Simulation summary

crystal; symmetry; system; functional; surface formation energy [J/m²]
YPd2Al3; P6/mmm; (30-31) surface; r2SCAN; 1.62